Crystal  Space group  experiment  Functional  Result
orthorhombic MnLi2O3  Fddd, #70  MnLi2O3 (monoclinic C/2m, C2/m): density = 3.868 g/cm³ (powder, pycnometry)  r²SCAN+U  crystal density 3.95 g/cm^3; formation energy ΔEcp relative to the most competing phases -81 meV per atom
cubic YTl2LiCl6  Fm-3m, #225  -  HSE06  net magnetization 0.0 μ_B/atom
monoclinic AlFe5  C2/m, #12  -  r2SCAN  volume per atom 12 Å³/atom
BaCu6Si2  P4/mmm  -  r²SCAN+rVV10  net magnetization 0.0 μ_B/atom
tetragonal WTiK2O6  P4mm, #99  -  HSE06  ΔHf -2.4 eV atom⁻¹
hexagonal Re2Mo3B4C3  P-6m2, #187  -  r2SCAN  ΔHf -0.2 eV atom⁻¹
hexagonal SnTh2  P63/mmc, #194  -  r2SCAN  shear modulus 38 GPa; modulus of elasticity 98 GPa
orthorhombic Al5Ni2Ce  Immm, #71  -  r2SCAN  ΔHf -0.6 eV atom⁻¹